First-principles data

Within HISS, H-decorated P_Si near the (001) Si–Si3N4 interface (1.2 Å deep in Si, measured from interface 1) (remark: one site in one model; not checked against measurements) is found to have a binding energy with respect to atomic H (positive = exothermic binding), q = +1 → +1 of 1.63 eV, a binding energy with respect to atomic H (positive = exothermic binding), q = 0 → 0 of 3.20 eV, a H detachment energy to a free atom (electron chemical potential at the Si valence band top, positive if bound) of 2.25 eV, a dissociation energy to release a free H atom with the Fermi level at midgap of Si (positive if bound) of 2.22 eV and a binding energy relative to an isolated H atom with the Fermi level at the Si conduction band minimum (positive = bound) of 2.92 eV.
a Si dangling bond (backed by three Si) with added H near the interface of SiO2 on Si0.75Ge0.25(001) strained to Si (in the Si0.75Ge0.25, 0.8 Å away from interface 2) was studied in HISS (remark: one site in one model; a lower structure may be missing; the same calculation in HSE06 missed its lab check), where its binding energy with respect to atomic H (positive = exothermic binding), q = 0 → 0 equals 3.43 eV, its hydrogen binding energy referenced to the free atom (Fermi energy at the Si0.75Ge0.25 valence-band maximum, positive if favourable) equals 3.43 eV, its binding energy relative to an isolated H atom with the Fermi level at midgap of Si0.75Ge0.25 (positive = bound) equals 3.43 eV and its binding energy relative to an isolated H atom with the Fermi level at the conduction band minimum of Si0.75Ge0.25 (positive = bound) equals 3.25 eV.
C_O with added H near the a-HfO2/a-InGa3Zn2O8 interface (a-InGa3Zn2O8 side of interface 2, d = 6.8 Å) was studied in HSE06 (remark: one site in one model; includes a wider rearrangement of the stack; not checked against measurements), where its binding energy with respect to atomic H (positive = exothermic binding), q = +2 → +2 equals 1.65 eV, its binding energy with respect to atomic H (positive = exothermic binding), q = +1 → +1 equals 4.16 eV, its binding energy with respect to atomic H (positive = exothermic binding), q = 0 → 0 equals 3.02 eV and its binding energy with respect to atomic H (positive = exothermic binding), q = -1 → -1 equals 4.25 eV.
Within r2SCAN, Si on N's site with added H near the interface of Si3N4 on the polar faces of GaN (depth 3.9 Å in the GaN, Ga-polar (0001) face against Si3N4, interface 1) (remark: one site in one model; includes a wider rearrangement of the stack; its depth differs with its charge; not checked against measurements) is found to have a binding energy relative to an isolated H atom with the Fermi level at the conduction band minimum of GaN (positive = bound) of 1.36 eV.
Within HSE06, a Ga dangling bond (backed by three N) with added H near the interface of Al2O3 on Al0.25Ga0.75N(0001) (0.8 Å into the Al0.25Ga0.75N from interface 1, the Ga face, (0001), of Al0.25Ga0.75N against Al2O3) (remark: one site in one model; a lower structure may be missing; the passivant doesn't stay bonded at the defect; the defect moves or rebonds away from this site; its depth differs with its charge; not checked against measurements) is found to have a binding energy with respect to atomic H (positive = exothermic binding), q = +1 → +1 of 0.98 eV.
an O vacancy with added H near the interface of amorphous Al2O3 on β-Ga2O3(-201) (β-Ga2O3, d = 6.0 Å from interface 1) was studied in HSE06 (remark: one site in one model; the passivant doesn't stay bonded at the defect; not checked against measurements), where its binding energy with respect to atomic H (positive = exothermic binding), q = +2 → +2 equals 1.29 eV.
an O vacancy with added H near the interface of amorphous Hf0.5Zr0.5O2 on amorphous SiO2 (0.3 Å into the amorphous Hf0.5Zr0.5O2 from interface 1) was studied in HSE06 (remark: one site in one model; includes a wider rearrangement of the stack; its depth differs with its charge; not checked against measurements), where its binding energy with respect to atomic H (positive = exothermic binding) at EF = EC of amorphous Hf0.5Zr0.5O2 equals 3.85 eV.
an O vacancy with added H near the interface of amorphous SiO2 on monolayer MoS2 (1.8 Å into the amorphous SiO2 from interface 1) was studied in HISS (remark: one site in one model; not checked against measurements), where its Eb relative to an isolated H atom (positive if bound), EF at midgap of monolayer MoS2 equals 2.75 eV.
an O dangling bond (backed by one Si) with added H near the interface of SiO2 on Si(001) under 1.5% biaxial compression (a-SiO2 side of interface 1, d = 5.4 Å) was studied in r2SCAN (remark: one site in one model; a nearby site is lower; a lower state of another sort isn't counted; a lower structure may be missing; the same calculation in HSE06 missed its lab check), where its H detachment energy to a free atom (electron chemical potential at the Si valence band top, positive if bound) equals 4.89 eV, its dissociation energy to release a free H atom with the Fermi level at midgap of Si (positive if bound) equals 4.60 eV and its binding energy relative to an isolated H atom with the Fermi level at the Si conduction band minimum (positive = bound) equals 4.31 eV.
Within HSE06, an O vacancy with added H near the interface of monoclinic HfO2(001) on amorphous SiO2 (0.7 Å inside the m-HfO2 layer, measured from interface 1) (remark: one site in one model; the defect moves or rebonds away from this site; the passivant doesn't stay bonded at the defect; includes a wider rearrangement of the stack; its depth differs with its charge; not checked against measurements) is found to have a binding energy (positive if bound) relative to a free H atom (Fermi level at the VBM of monoclinic HfO2) of 5.39 eV and a binding energy (positive if bound) relative to a free H atom (Fermi level at mid-gap of monoclinic HfO2) of 2.55 eV.
Within HSE06, N on O's site with added H near the interface of amorphous HfO2 on amorphous In2O3 (2.3 Å into the amorphous In2O3 from interface 1) (remark: one site in one model; includes a wider rearrangement of the stack; the passivant doesn't stay bonded at the defect; its depth differs with its charge; not checked against measurements) is found to have a binding energy with respect to atomic H (positive = exothermic binding), q = +5 → +5 of 3.31 eV, a binding energy with respect to atomic H (positive = exothermic binding), q = +1 → +1 of 3.83 eV, a binding energy Eb referenced to an isolated H atom, positive for a bound state, for the Fermi level at the valence band maximum of amorphous In2O3 of 5.75 eV, a H binding energy with EF at midgap of a-In2O3 (free-atom reference, positive = bound) of 4.73 eV and a binding energy with respect to atomic H (positive = exothermic binding) at EF = EC of amorphous In2O3 of 4.29 eV.
P on Si's site with added H near the interface of Si4O5N2 on Si(001) (1.0 Å into the Si from interface 1) was studied in HISS (remark: one site in one model; not checked against measurements), where its binding energy with respect to atomic H (positive = exothermic binding), q = +1 → +1 equals 1.66 eV, its binding energy with respect to atomic H (positive = exothermic binding), q = 0 → 0 equals 3.11 eV, its H detachment energy to a free atom (electron chemical potential at the Si valence band top, positive if bound) equals 2.17 eV, its dissociation energy to release a free H atom with the Fermi level at midgap of Si (positive if bound) equals 2.34 eV and its binding energy relative to an isolated H atom with the Fermi level at the Si conduction band minimum (positive = bound) equals 3.05 eV.
Within r2SCAN, B_C with additional H in the near-interface region of SiO2/4H-SiC(11-20) (distance 2.2 Å from interface 1 into 4H-SiC) (remark: one site in one model; includes a wider rearrangement of the stack; not checked against measurements) is found to have a binding energy with respect to atomic H (positive = exothermic binding), q = +1 → +1 of 2.41 eV, a binding energy with respect to atomic H (positive = exothermic binding), q = 0 → 0 of 3.14 eV and a binding energy of H relative to the gas-phase atom (Fermi energy at the valence-band maximum of 4H-SiC, positive if favourable) of 2.41 eV.
a P vacancy with added H near the interface of Al2O3 on In-terminated InP(001) (depth 2.0 Å in InP from interface 1, upper cation-terminated InP(001)/Al2O3 interface) was studied in r2SCAN (remark: one site in one model; includes a wider rearrangement of the stack; the passivant doesn't stay bonded at the defect; its depth differs with its charge; not checked against measurements), where its hydrogen binding energy referenced to the free atom (Fermi energy at the InP valence-band maximum, positive if favourable) equals 2.51 eV.
P on Ge's site with added H near the interface of pseudomorphic Si0.5Ge0.5 on Si(001) (in the Si0.5Ge0.5, 3.5 Å away from interface 1) was studied in HISS (remark: one site in one model; the passivant doesn't stay bonded at the defect; not checked against measurements), where its hydrogen binding energy referenced to the free atom (Fermi energy at the Si0.5Ge0.5 valence-band maximum, positive if favourable) equals 0.66 eV, its binding energy relative to an isolated H atom with the Fermi level at midgap of Si0.5Ge0.5 (positive = bound) equals 1.15 eV and its binding energy relative to an isolated H atom with the Fermi level at the conduction band minimum of Si0.5Ge0.5 (positive = bound) equals 1.64 eV.
O vacancy with added H near the amorphous HfO2/amorphous InGaZnO4 interface (a-HfO2 side of interface 1, d = 5.7 Å) was studied in HISS (remark: one site in one model; a lower structure may be missing; not checked against measurements), where its binding energy with respect to atomic H (positive = exothermic binding), q = +2 → +2 equals -0.29 eV.
Within HISS, C_O with added H near the a-Al2O3/a-InGaZn4O7 interface (a-InGaZn4O7 side of interface 1, d = 1.9 Å) (remark: one site in one model; includes a wider rearrangement of the stack; not checked against measurements) is found to have a binding energy with respect to atomic H (positive = exothermic binding), q = +3 → +3 of 2.30 eV, a binding energy with respect to atomic H (positive = exothermic binding), q = +1 → +1 of 3.31 eV, a binding energy with respect to atomic H (positive = exothermic binding), q = -1 → -1 of 2.74 eV and a binding energy with respect to atomic H (positive = exothermic binding) at EF = EC of amorphous InGaZn4O7 of 2.23 eV.
Within r2SCAN, an O vacancy with added H near the interface of amorphous HfO2 on amorphous Al2O3 (0.1 Å into the amorphous Al2O3 from interface 1) (remark: one site in one model; not checked against measurements) is found to have a binding energy with respect to atomic H (positive = exothermic binding), q = 0 → 0 of 3.00 eV, a binding energy with respect to atomic H (positive = exothermic binding), q = -1 → -1 of 3.23 eV and a binding energy with respect to atomic H (positive = exothermic binding) at EF = EC of amorphous HfO2 of 3.23 eV.
Within r2SCAN, F on N's site with added H near the interface of Al2O3 on GaN(0001) (depth 6.2 Å in the GaN, Ga-polar (0001) face against Al2O3, interface 1) (remark: one site in one model; its depth differs with its charge; not checked against measurements) is found to have a binding energy with respect to atomic H (positive = exothermic binding), q = +2 → +2 of 0.00 eV.
O vacancy with added H near the amorphous ZrO2/amorphous Al2O3 interface (a-Al2O3 side of interface 1, d = 5.2 Å) was studied in HSE06 (remark: one site in one model; a nearby site is lower; a lower state of another sort isn't counted; a lower structure may be missing; the passivant doesn't stay bonded at the defect; not checked against measurements), where its binding energy with respect to atomic H (positive = exothermic binding), q = +2 → +2 equals 2.10 eV.
Si on Ga's site with added H near the interface of Al2O3 on cation-terminated In0.5Ga0.5As(001) (depth 3.7 Å in In0.5Ga0.5As from interface 1, upper cation-terminated In0.5Ga0.5As(001)/Al2O3 interface) was studied in HSE06 (remark: one site in one model; not checked against measurements), where its binding energy with respect to atomic H (positive = exothermic binding), q = +1 → +1 equals 0.91 eV and its binding energy relative to an isolated H atom with the Fermi level at the conduction band minimum of In0.5Ga0.5As (positive = bound) equals 1.53 eV.
Within HISS, C_O with added H near the a-Al2O3/a-InGa3Zn2O8 interface (a-InGa3Zn2O8 side of interface 1, d = 1.0 Å) (remark: one site in one model; a nearby site is lower; a lower state of another sort isn't counted; includes a wider rearrangement of the stack; an unsure charge correction; the passivant doesn't stay bonded at the defect; not checked against measurements) is found to have a binding energy with respect to atomic H (positive = exothermic binding), q = +4 → +4 of 2.55 eV.
Within HISS, an O vacancy with added H near the interface of amorphous SiO2 on β-Ga2O3(-201) (β-Ga2O3, d = 1.0 Å from interface 1) (remark: one site in one model; not checked against measurements) is found to have a binding energy with respect to atomic H (positive = exothermic binding), q = 0 → 0 of 1.74 eV.
an O vacancy with added H near the interface of HfO2 on Si(001) (6.5 Å into the amorphous HfO2 from interface 1, the upper (001) face of Si against HfO2) was studied in r2SCAN (remark: one site in one model; not checked against measurements), where its binding energy with respect to atomic H (positive = exothermic binding), q = +1 → +1 equals 3.75 eV and its binding energy relative to an isolated H atom with the Fermi level at the Si conduction band minimum (positive = bound) equals 3.75 eV.
an O vacancy with added H near the interface of HfO2 on GaN(0001) (0.8 Å into the amorphous HfO2 from interface 1, the Ga face, (0001), of GaN against HfO2) was studied in HISS (remark: one site in one model; includes a wider rearrangement of the stack; a lower structure may be missing; not checked against measurements), where its binding energy relative to an isolated H atom with the Fermi level at midgap of GaN (positive = bound) equals 3.28 eV.
Within r2SCAN, N on O's site with added H near the interface of amorphous SiO2 on amorphous InGaZnO4 (6.3 Å into the amorphous InGaZnO4 from interface 2) (remark: one site in one model; not checked against measurements) is found to have a binding energy with respect to atomic H (positive = exothermic binding), q = 0 → 0 of 4.28 eV and a binding energy with respect to atomic H (positive = exothermic binding) at EF = EC of amorphous InGaZnO4 of 4.06 eV.
Within HISS, an N dangling bond (backed by two Si) with added H near the interface of Si3N4 on the polar faces of Al0.25Ga0.75N (3.3 Å into amorphous Si3N4 from interface 1 (metal-polar Al0.25Ga0.75N(0001)/Si3N4)) (remark: one site in one model; the defect moves or rebonds away from this site; a lower structure may be missing; not checked against measurements) is found to have a binding energy relative to an isolated H atom with the Fermi level at midgap of Al0.25Ga0.75N (positive = bound) of 3.85 eV and a binding energy relative to an isolated H atom with the Fermi level at the conduction band minimum of Al0.25Ga0.75N (positive = bound) of 1.54 eV.
C on O's site with added H near the interface of amorphous HfO2 on amorphous In3GaZn2O8 (2.5 Å into the amorphous In3GaZn2O8 from interface 1) was studied in r2SCAN (remark: one site in one model; includes a wider rearrangement of the stack; its depth differs with its charge; the passivant doesn't stay bonded at the defect; not checked against measurements), where its binding energy with respect to atomic H (positive = exothermic binding), q = +4 → +4 equals 0.47 eV, its binding energy with respect to atomic H (positive = exothermic binding), q = +3 → +3 equals 3.34 eV, its binding energy Eb referenced to an isolated H atom, positive for a bound state, for the Fermi level at the valence band maximum of amorphous In3GaZn2O8 equals 3.46 eV, its H binding energy with EF at midgap of a-In3GaZn2O8 (free-atom reference, positive = bound) equals 2.87 eV and its binding energy with respect to atomic H (positive = exothermic binding) at EF = EC of amorphous In3GaZn2O8 equals 2.28 eV.